DFT results

Calculations on orthorhombic Mo<sub>3</sub>Ba<sub>5</sub>S<sub>11</sub> (#39) with r2SCAN+rVV10 yield a formation energy of -1.71 eV/atom. With r2SCAN, we obtain for orthorhombic YCs<sub>3</sub>As<sub>2</sub> (#72) a formation energy of -0.88 eV/atom. Calculations on monoclinic MgCaSrTeO<sub>6</sub> (#7) with r2SCAN yield a formation energy of -2.54 eV/atom. With r2SCAN, we obtain for tetragonal B<sub>4</sub>AsP<sub>3</sub> (#121) a formation energy of -0.38 eV/atom. With r2SCAN, we obtain for Tl5Ir3O14 (R-3m) a formation energy of -0.87 eV/atom. Calculations on monoclinic Sc<sub>4</sub>Mn<sub>8</sub>Mg<sub>7</sub>O<sub>21</sub> (#12) with HSE06 yield a formation energy of -2.62 eV/atom. Calculations on triclinic Cd<sub>6</sub>Cs<sub>4</sub>S<sub>9</sub> (#1) with r2SCAN yield a formation energy of -0.98 eV/atom. With r2SCAN+rVV10, we obtain for triclinic TcHg<sub>10</sub>CaTe<sub>4</sub>S<sub>8</sub> (#1) a formation energy of -0.27 eV/atom. With r2SCANh, we obtain for B20 RuGe a formation energy of -0.36 eV/atom. With r2SCAN, we obtain for orthorhombic ZnPt<sub>2</sub>Hf (#59) a formation energy of -0.99 eV/atom. With r2SCAN, we obtain for triclinic MgCaBa<sub>3</sub>Si<sub>2</sub>N<sub>6</sub> (#2) a formation energy of -1.18 eV/atom. With r2SCAN+rVV10, we obtain for monoclinic Sc<sub>2</sub>Ge<sub>3</sub>Br<sub>12</sub> (#6) a formation energy of -1.20 eV/atom. With r2SCAN, we obtain for monoclinic Sc<sub>5</sub>Se<sub>6</sub>S<sub>2</sub> (#4) a formation energy of -1.86 eV/atom. Calculations on monoclinic (CH<sub>4</sub>)<sub>12</sub>(CSe<sub>2</sub>) (#5) with r2SCAN+rVV10 yield a formation energy of -0.21 eV/atom. With r2SCAN, we obtain for hexagonal TaZrRa<sub>2</sub>O<sub>6</sub> (#194) a formation energy of -3.27 eV/atom. Calculations on rhombohedral Nd<sub>2</sub>La<sub>5</sub>O<sub>10</sub> (#166) with r2SCAN yield a formation energy of -3.55 eV/atom.